First-principles data

1. otherwise H-terminated diamond (110) surface, reaction CH3* → CH3(g) (desorption of a radical) at a surface C atom, a neighbouring C bears H, 1.07 nm² cell: ωB97M-V//r2SCAN+rVV10 (remark: not checked against measurements) ΔE_des 3.20 eV